When a substitutional Fe dopant in fcc Ir is calculated with GGA-PBEsol (remark: it may have changed its form; this method missed its lab check), the E_f(ε) − E_f(0) for biaxial strain ε = -2% in the (111) plane is -230 meV.